First-principles data

Q: What does DFT (r2SCAN) give for Ca3Pt2 (space group R-3)?
A: The stiffness matrix element C11 is 83.2 GPa, the stiffness matrix element C12 is 31.2 GPa, the stiffness matrix element C13 is 36.0 GPa, the stiffness matrix element C33 is 93.9 GPa, the stiffness matrix element C44 is 20.6 GPa and the stiffness matrix element C14 is -2.0 GPa.